Computed values

Calculations on V_O + 2 H near the m-HfO2(001)/a-SiO2 interface (5.9 Å into the monoclinic HfO2 from interface 1) with TASK (remark: one site in one model; a metastable level in HSE06; its depth differs with its charge; the same calculation in HSE06 missed its lab check) yield an E_t − E_V (+2/+1, m-HfO2) of 4.91 eV, an E_t − E_V (+1/0, m-HfO2) of 2.25 eV, an E_t − E_V (0/-1, m-HfO2) of 5.19 eV, an E_t − E_V (-1/-2, m-HfO2) of 4.74 eV and an E_t − E_V (-2/-3, m-HfO2) of 5.33 eV.